rev-vdW-DF2 predicts that Al(CH3)Cl2 on Al-terminated Al3Ta(110) has a minimum adsorbate–surface Al–Ta distance of 2.80 Å, a shortest Al-Al bond length at the adsorbate/surface interface of 3.01 Å, a minimum adsorbate–surface Cl–Al distance of 2.36 Å, a length of the Al–C bond in the adsorbed state of 1.97 Å, a length of the C–H bond in the adsorbed state of 1.10 Å and a length of the Al–Cl bond in the adsorbed state of 2.39 Å.